{"formula": "RuAl2", "sg": "No. 139", "case": "Ta dopant on a Ru site, 1 in 9", "xc": "DFT-PBEsol", "remark": "doubtful", "substitution energy [eV]": 2.91}
{"formula": "ordered CaHf0.5Zr0.5Sb2", "sg": "No. 10", "case": "As dopant on a Sb site (next to 3 Ca, 1 Hf and 2 Zr), 1 in 16", "xc": "DFT-PBEsol", "substitution energy [eV]": -0.62}
{"formula": "YAg8Al4", "sg": "No. 12", "case": "In dopant on an Al site, 1 in 8", "xc": "DFT-r2SCAN", "substitution energy [eV]": 0.50}
{"formula": "Pb5SnS5Se", "sg": "No. 156", "case": "Ge dopant on a Sn site, 1 in 4", "xc": "DFT-r2SCAN", "substitution energy [eV]": 0.54}
{"formula": "Fr3K2AgSb2", "sg": "R-3m", "case": "Te substituting for Sb, 1 in 8", "xc": "BEEF-vdW", "remark": "doubtful: it includes the strain energy of another functional's geometry", "substitution energy [eV]": -0.41}
{"formula": "RuN2", "sg": "Pnnm", "case": "Zn substituting for Ru, 1 in 8", "xc": "SevenNet-0 (machine-learned potential)", "substitution energy [eV]": -0.35}
{"formula": "YVO4", "sg": "I41/amd", "case": "Se substituting for V, 1 in 6", "xc": "DFT-r2SCAN", "substitution energy [eV]": 8.44}
{"formula": "ordered Hf1.5Zr0.5CN", "sg": "No. 99", "case": "P dopant on a C site (next to 5 Hf and 1 Zr), 1 in 8", "xc": "MACE-MPA-0 (machine-learned potential)", "substitution energy [eV]": 1.12}